Calculated properties

crystal	case	method	breaking Rh-O bond distance at the TS [Å]	O-H separation at the saddle point for the nascent bond [Å]	magnitude of the TS imaginary frequency with the slab atoms held fixed [1/cm]	q$_{Bader}$(ads) at the TS [e]	zero-point energy contribution to the forward activation barrier [eV]
conversion of Rh(acac)* and H* into Rh* and Hacac* on an Rh(100) slab	Hacac: acetylacetone (enol), acac: acetylacetonate	rev-vdW-DF2	2.61	1.39	997	-0.45	-0.03